Mg3Zn3S2Se4 (P3m1), at 4 GPa / RS-DDH / calculated direct gap E_g,dir 3.329 eV
Ba₂SeH₂ (I4/mmm), +1.6% uniaxial strain along [100] / ωB97X / calculated direct gap E_g,dir 7.582 eV